Calculated properties

crystal; system; functional; remark; result
ferroelectric orthorhombic HfO2; W_Hf defect, most stable geometry for each charge state; DD-r2SCAN; not checked against measurements; "ε(2+/+) − E_v 3.30 eV; shift per unit pressure of the (+2/+1) defect level measured from the valence band edge, E_T − E_V 0 meV/GPa; linear pressure coefficient of E_CBM − ε(+2/+1) 12 meV/GPa"
4H-SiC; V_Si defect, Si_h site, net magnetic moment 2 μB at q = 0 and 3 μB at q = -1, not the lowest-energy form but a metastable one at q = 0; HSE06; may be a broken-symmetry spin state; "acceptor ionization energy (0/-) 1.24 eV; E_c − ε(0/-) 1.90 eV"